Simulation summary

rev-vdW-DF2 gives the reaction CH2CHCHCH* + O* → CH2CHCHC* + OH* on the Rh(111) surface a transition-state C–H bond length for the bond being broken of 1.43 Å, a H–O distance in the transition state, forming bond of 1.27 Å, an absolute value of the transition-state imaginary frequency, frozen slab of 1697 cm⁻¹, a total net Bader charge of the adsorbed species in the TS geometry of -0.90 e and a ZPE difference between transition state and initial state of -0.15 eV. HISS predicts that O interstitial in amorphous In-Ga-Zn-O (In:Ga:Zn = 5:1:3) (mean over sites) (remark: a learned potential made the glass; not checked against measurements, and a related check on crystals missed) has a charge-state transition level (2-/0) under the CBM of 1.14 eV and a charge-state transition level (2-/0) referenced to the VBM of 1.91 eV. optB88-vdW//rev-vdW-DF2 gives the reaction 3 Rh(Me-amd)(CO)2(g) + 2 Si2H6(g) → Rh3Si4(s) + 3/2 CH3CHNCH3(g) + 3/2 CH3NCCH2(g) + 3 HCN(g) + 6 CO(g) + 9 H2(g) (Me-amd: N,N'-dimethylacetamidinate) (remark: this method missed its lab check, putting depositions too far uphill) a reaction energy without zero-point or thermal corrections of 5.90 eV, a ΔrG at 200 °C, pi = 1 bar for every gas of -5.58 eV, a ΔrG at 300 °C, pi = 1 bar for every gas of -7.63 eV and a ΔrG at 400 °C, pi = 1 bar for every gas of -9.69 eV. DFT (r2SCAN) gives HfPtAl in P-62m (r2SCAN structure) an average carrier speed at the Fermi level of 3.99 ×10⁵ m/s. B2GP-PLYP-D3(BJ)//ωB97X-D3(BJ) gives the gas-phase ion-pair formation e⁻ + SiF2(OSiMe3) → SiF(OSiMe3)⁺ + F⁻ + e⁻ (remark: not checked against measurements) a 0 K thermochemical limit for the reaction of 10.19 eV. rev-vdW-DF2 predicts that clean Si-Co-Si trilayer-terminated CoSi2(111) with adsorbed SiCl4 (coverage 0.91 per nm², intact) (remark: not checked against measurements; at best metastable, as a reacted form is lower in r2SCAN+rVV10) has an adsorption energy, defined as E(adsorbate/surface) − E(surface) − E(free adsorbate) of -0.38 eV. hybrid DFT (HSE06) gives a Cr_Si center in 4H-CSi in P63mc (4H polytype, charge 0, spin 1, on the quasi-cubic site of Si, about C3v symmetry, nucleus: Si with 4 C at 1.88 to 1.89 Å, 3.07 Å from the atom with the most spin, mean of 9 alike) a Voronoi spin population of the atom of 0.008 electrons, a local s-channel spin population (PAW-sphere projection) of 0.003 electrons, a p-orbital spin population in the atom's PAW sphere of 0.005 electrons and a d contribution to the site's PAW-sphere spin magnetisation of -0.001 electrons. ωB97M-V//ωB97X-D3(BJ) gives gaseous IrMe(CO)2 (name: dicarbonyl(methyl)iridium) (remark: not checked against measurements) an IP_vert of 8.61 eV, an IE_ad of 7.89 eV, an EA_vert of 1.25 eV, an EA_adiab of 1.57 eV and an anion VDE of 1.93 eV. ωB97M-V/SMD//B3LYP-D4 gives the eighth transition state in the aqueous cleavage of the Si-N bond of Si(NH2)2F-NHSiH3 (a cluster model of silicon nitride) by H2O2 (keeping its O-O bond) (3 further explicit waters, etchant at 1 mol/L, associative path; at this point: Si-N breaks) a Si-N WBO (bond to leaving group) of 0.07, an IAO charge on the central Si atom of 1.84 e and an IAO partial charge of the leaving nitrogen atom of -1.01 e. rev-vdW-DF2 predicts that the band of the in-plane vibration of H bonded to three W (mixed with the up-and-down vibration of H bonded to three W; the higher in wavenumber of 2 such; one mode per cell) at the reacting site before the step Cl* + H* → HCl (earlier: HCl dissociates at a bond to H) on clean W(110) surface (1.1 nm² cell) (remark: not checked against measurements) has an infrared intensity per cell for polarization perpendicular to the surface of 0.1 km/mol. detailed balance with unit sticking on rev-vdW-DF2 gives CH3 on the (110) surface of molybdenum (remark: this method missed its lab check on binding energies) a log10(k_des/s⁻¹) at 200 °C of -11.1, a log10(k_des/s⁻¹) at 300 °C of -6.3 and a log10(k_des/s⁻¹) at 400 °C of -2.9. r2SCAN+rVV10 predicts that one Ar atom on free-standing graphene with a 21.8° tilt boundary of pentagons and heptagons (at the transition state for passing through) (remark: bonds of the sheet break open) has an absolute height relative to the sheet midplane of 0.40 Å, an in-plane distance from the defect centre of 0.92 Å, a Bader charge on Ar of 0.16 e, a minimum guest-to-sheet argon–carbon distance r_min of 1.68 Å, a pore dilation (average lateral displacement of the closest sheet atoms away from the guest species) of 0.85 Å and a largest atomic shift in the 2D host lattice of 1.92 Å. r2SCAN-D4//ωB97X-D3(BJ) predicts that the gas-phase dissociation TiClI → TiI + Cl (remark: not checked against measurements) has a bond cleavage energy at 0 K of 4.97 eV. CCSD(T)//ωB97X-D3(BJ) gives the gas-phase EI fragmentation SiH(OH)3 + e⁻ → [Si(OH)3]⁺ + H + 2e⁻ (remark: not checked against measurements) a 0 K thermochemical limit for the reaction of 10.85 eV. r2SCAN-D4//ωB97X-D3(BJ) predicts that gaseous AlH(NMe2) (name: (dimethylamido)hydridoaluminium) (remark: not checked against measurements) has an IP_vert of 7.65 eV, an IE_ad of 6.83 eV, an EA_vert of 0.53 eV, an EA_adiab of 0.91 eV and an anion VDE of 1.15 eV. DFT (r2SCAN) predicts that an O atom (bonded to 3 Ga; 3.32 Å from the defect) at interstitial H (charge -1; as a hydroxyl; nearest metals Ga at 2.4 Å, Ga at 2.7 Å, Ga at 3.6 Å, Ga at 3.7 Å and Ga at 3.7 Å) in amorphous Ga2O3 (remark: not checked against measurements; a learned potential made the glass; metals trap two of the electrons, and in HSE06 such forms are almost never as stable as charge +1; without the cell's charged background, about 0.2 eV higher per unit of positive charge; with the core hole its sign may differ) has an initial-state O 1s binding energy relative to the average for oxygen in the defect-free film of -0.17 eV and an O 1s binding energy shift in the initial-state approximation, relative to the same atom without the defect of -0.13 eV. RPBE//rev-vdW-DF2 gives the reaction CH3C(C)C(CH2)(CH3)O* → CH3C(C)C(CH)(CH3)O* + H* on Ru(0001) (remark: not checked against measurements) a ΔE of reaction with adsorbates at infinite separation of -0.05 eV. r2SCAN+rVV10 gives one HCl molecule in a-SiOC (9 at.% C, H-free, Si42C10O64 supercell) (remark: not checked against measurements; the glass is a bond-switching model; for the intact gas, which may also react with the glass; in some cells the top is approximate, as no saddle converged) a median permeation activation energy EP (5 cells, maximum along the most favorable pathway through the glass, measured from the free gas) of 0.63 eV, a permeation activation energy EP including zero-point energy (highest point of the easiest path across the glass, gas-phase reference, 5-cell median) of 0.72 eV, a median Ea for diffusion (highest transition state on the easiest route through the glass vs. the most stable site, n = 5 cells) of 1.13 eV and a median ZPE-corrected diffusion barrier over 5 cells, from the most stable site to the highest point of the easiest path through the amorphous network of 1.17 eV. r2SCAN+rVV10 predicts that the reaction O-H* + MoCl5 → O-MoCl4* + HCl at a full inhibitor layer of hexanethiol (bound by HexSH + OH* → C6H13S* + H2O; 4.5 per nm²), less one molecule per cell, on amorphous Al2O3 film surface with an areal OH density of 7.2/nm² (1.11 nm² cell) (remark: not checked against measurements; one patch of a glass that a learned potential made; the slab has a lower form) has an ETS relative to the separated reactants of 0.71 eV, an activation barrier from the adsorbed state of 1.61 eV, a change in transition-state energy due to the inhibitor (inhibited − uninhibited, most favorable site on each) of 2.03 eV, a reaction energy before product desorption, relative to the separated reactants of -0.28 eV and a ΔEr for non-interacting reactants going to non-interacting products of 0.05 eV. DFT (r2SCAN) predicts that an H that isn't a hydroxyl's at interstitial H (charge 0; with a neutral H atom or a hole on O) in non-crystalline In–Ga–Zn oxide with [In]:[Ga]:[Zn] = 3:1:2 (remark: a learned potential made the glass; such forms are almost never the stable ones; most sites ionize in HSE06) has a ¹H hyperfine Fermi contact term (9-site average) of 788 MHz, a minimum isotropic ¹H hyperfine coupling constant over 9 sites of 326 MHz, a ¹H isotropic hyperfine parameter (upper end of the range over 9 sites) of 1289 MHz, a SD (1σ) of ¹H a_iso over 9 sites of 310 MHz, an isotropic ¹H hyperfine coupling (mean over the 3 sites where it's bonded to 1 In and 1 Zn) of 683 MHz and an isotropic ¹H hyperfine coupling (mean over the 3 sites where it's bonded to 2 Zn) of 661 MHz. hybrid DFT (HSE06) predicts that an N dangling bond (backed by two Si) near the interface of Si3N4 on Si(001) (3.5 Å into the amorphous Si3N4 from interface 2, total charge 0, reaction: N• + H2 → N-H + H) (remark: one path at one site in one model; the released atom ends up bonded, not free; not checked against measurements) has an ETS relative to neutral DB + H2(g) of 0.71 eV and a reaction energy for infinitely separated reactants and products of -0.32 eV. a collision-limit estimate on r2SCAN-D4//PBE0-D3(BJ) predicts that the gas-phase reaction Bi(tBu)Cl2 → BiCl2 + tBu (remark: not checked against measurements) has a maximum possible log10 k∞ at 200 °C, k∞ in s⁻¹ of 2.0, a maximum possible log10 k∞ at 300 °C, k∞ in s⁻¹ of 5.1 and a maximum possible log10 k∞ at 400 °C, k∞ in s⁻¹ of 7.3. DFT (r2SCAN) predicts that H interstitial in amorphous Ga-Zn-O (Ga:Zn = 1:2) (charge -1, with H bonded to Zn at 1.67 Å, Zn at 1.76 Å, and 2.72 Å from the nearest O) (remark: a learned potential made the glass; this method's wavenumbers just missed their lab check) has a highest-frequency H vibrational mode (harmonic) of 1539 cm⁻¹ and a Bader charge of H of -0.45 e. a collision-limit estimate on CCSD(T)//PBE0-D3(BJ) predicts that the gas-phase reaction ScCp2F → ScCp2 + F (remark: not checked against measurements) has a maximum possible log10 k∞ at 200 °C, k∞ in s⁻¹ of -52.3, a maximum possible log10 k∞ at 300 °C, k∞ in s⁻¹ of -40.2 and a maximum possible log10 k∞ at 400 °C, k∞ in s⁻¹ of -31.7. r2SCAN+rVV10 + transition-state theory with a kT/h prefactor gives an O vacancy near the interface of Al2O3 on cation-terminated In0.5Ga0.5As(001) (0.1 Å into the In0.5Ga0.5As from interface 1, the upper cation-terminated (001) face of In0.5Ga0.5As against Al2O3, total charge 0, reaction: the O vacancy + H2 → 2 H on its cations) (remark: one path at one site in one model; an end point may not be fully relaxed; the path dips below its end; not checked against measurements) a log10 of the reverse-reaction rate per second with zero-point vibrational energy correction, 125 °C of 3.5 and a log10 of the reverse-reaction rate per second with zero-point vibrational energy correction, 400 °C of 7.6. HSE06-D3//r2SCAN+rVV10 gives AlMe3 adsorbed on amorphous Ta2O5 with 4.7 OH per nm² (coverage 0.79 per nm², intact) (remark: not checked against measurements; one small patch, and a learned potential made the glass; the surface is metastable, as it has a lower form) a binding energy relative to ½ Al2Me6(g) (negative = more stable than the free dimer) of -1.36 eV. binary-encounter-Bethe (BEB) theory on Hartree-Fock orbitals with an ωB97M-V threshold gives gaseous Pt(C2H4)(CO)2 (name: dicarbonyl(ethylene)platinum) (remark: not checked against measurements; Hartree-Fock's electronic state may differ from DFT's) a total electron impact ionisation cross-section at 10 eV of 0.112 Å², a total electron impact ionisation cross-section at 12 eV of 0.733 Å², a total electron impact ionisation cross-section at 15 eV of 2.24 Å², a total electron impact ionisation cross-section at 20 eV of 5.02 Å², a total electron impact ionisation cross-section at 30 eV of 9.97 Å² and a total electron impact ionisation cross-section at 50 eV of 14.4 Å². PBE0-D3(BJ) on r2SCAN+rVV10 geometries gives the reaction Si-O + H2S → Si-SH + H-O of one molecule with one Si-O bond in amorphous organosilicate dielectric (SiCOH) averaging 0.67 methyl groups per silicon atom (simulated as Si27C18O45H54) (at one 1.64 Å bond picked for a low product, with the attacked Si bonded to 3 O and 1 C, and the leaving O to 2 Si at an angle of 134° to the bond) (remark: the same calculation in r2SCAN+rVV10 missed its lab check on reaction energies; the glass is a bond-switching model; includes a lasting rearrangement of the glass) a reaction energy relative to the gas-phase molecule and the pristine glass (negative = exothermic) of 0.09 eV. rev-vdW-DF2 predicts that the transition state for diffusion of F into the Si-terminated C54-TiSi2(111) surface (axes a < b < c, the most weakly bound atom of an adsorbed layer of 4.4 F atoms/nm² (3 per cell), with the others left on the surface, between its most stable site on the surface and that up to 2.15 Å deep) (remark: the clean surface is partly reconstructed; the saddle leads to a state with another adatom moved) has a lower of the two F vibrational frequencies perpendicular to the path (host atoms fixed) of 317 cm⁻¹ and a F vibrational frequency (higher of two transverse modes, frozen lattice) of 455 cm⁻¹. optB88-vdW//rev-vdW-DF2 gives atomic H adsorbed on Si-terminated tetragonal MoSi2(112) precovered with 2.4 N(CH3)2 per nm² (1.24 nm² cell) (remark: the same calculation in rev-vdW-DF2 missed its lab check on clean surfaces) a formation energy relative to H2(g) of -0.43 eV and a shift in adsorption energy vs. the clean surface (positive if weaker) of 0.11 eV. ωB97M-V/SMD//B3LYP-D4 with 12 explicit outer waters predicts that [Nb(C6H6O7)(OH)3] (solvent: water) (octahedral, singlet, ligand bound by 1 alcohol O and 2 carboxyl O, protonated at carboxyl O ×2; ligand, in any protonation state: citrate) has an intrinsic atomic orbital charge summed over the explicit outer waters of 0.21 e. transition-state theory on HSE06-D3(BJ)//r2SCAN+rVV10 (no better than guessing on published processes) gives the initial uptake of MoO2Br2 with no inhibitor on Si(100)-(2×1), with one H on each dimer atom versus amorphous SiO2 with 4.1 OH per nm² (precursor at 10 Pa) (remark: r2SCAN+rVV10 missed its lab check on sticking probabilities; first steps on ideal surfaces, not a film's selectivity; one patch of a glass that a learned potential made; the limits are for a further step that takes 1 s or no time; the slab has a lower form; this approach missed its lab check on selectivity) a lower limit of the log10 uptake rate ratio (H-terminated Si/SiO2) at 250 °C of -5.6, a lower limit of the log10 uptake rate ratio (H-terminated Si/SiO2) at 400 °C of -4.3, a lower limit of the log10 uptake rate ratio (H-terminated Si/SiO2) at 550 °C of -3.7, a log₁₀ of the H-terminated Si to SiO2 uptake-rate ratio at 250 °C (upper limit) of -2.4, a log₁₀ of the H-terminated Si to SiO2 uptake-rate ratio at 400 °C (upper limit) of -1.7 and a log₁₀ of the H-terminated Si to SiO2 uptake-rate ratio at 550 °C (upper limit) of -1.3.